First-principles data

Within rev-vdW-DF2//r2SCAN+rVV10, the reaction FC6H4NH2 → C6H5FN* + H* (by N-H scission, opening one of the surface's Si-O bonds) on methylated amorphous SiO2 (a model of SiOCH), with 2.8 Si-CH3 and 1.4 OH per nm² (1.45 nm² cell) (remark: r2SCAN+rVV10 missed its lab check on barriers; one patch of a glass that a learned potential made; the slab may have a lower form) is found to have a barrier height measured from the adsorbed state of 1.53 eV and a transition-state energy relative to the separated reactants of 0.62 eV.
Within r2SCAN+rVV10, the reaction Si2H6(g) + H* → SiH3* + SiH4(g) (exchange with a surface group; the molecule's Si atom gives one of its own H atoms to the leaving group, and takes the surface's) at a surface Si atom on hydrogen-covered silicon (001)-2×1 surface with its in-plane lattice parameter changed by −1.5% (2.29 nm² cell) (remark: not checked against measurements) is found to have a ΔE‡ (from the adsorbed state) of 1.85 eV, a transition-state energy relative to the separated reactants of 1.53 eV, an Ea,rev (from adsorbed products) of 1.96 eV and an overall reaction barrier, maximum energy rise from any state to a subsequent state, including product desorption of 1.85 eV.
The reaction NH2* + EtOH → OEt* + NH3 (EtOH = ethanol) on amorphous Si3N4 with 4.3×10¹⁴ cm⁻² NH2 and 4.3×10¹⁴ cm⁻² NH (1.16 nm² cell) was studied in r2SCAN+rVV10 (remark: this method missed its lab check on barriers; its edge-sharing tetrahedra may be unusually reactive; one patch of a glass that a learned potential made; the slab has a lower form), where its barrier height measured from the adsorbed state equals 1.58 eV and its transition-state energy relative to the separated reactants equals 0.70 eV.
The reaction SiH3* → SiH* + H2(g) (elimination from an adsorbed fragment; the group's H leaves with one of its own H atoms) at two bonded surface atoms (Ge-SiH3 and Ge-H) on Si(110) surface with all other surface sites capped by H (1.25 nm² cell) was studied in ωB97M-V//r2SCAN+rVV10 with a CCSD(T) cluster correction (remark: not checked against measurements), where its Ea equals 2.31 eV and its Ea,rev (from adsorbed products) equals 0.19 eV.